| crystal | space group | method | electron effective mass [m0] |
|---|---|---|---|
| AlSrSiP3 | P21, no. 4 | vdW-DF3-opt1 | 0.67 |